According to rVV10, SrCaAs2P4 in P1 (remark: doubtful: it includes the strain energy of another functional's geometry) has an energy of formation of -0.59 eV/atom.
At the MS-B86bl level, a (1 1 0) slab of CsH$_{6}$KSi in F$\bar{4}$3m (8.6-Å-thick slab) shows a calculated band gap of 2.81 eV.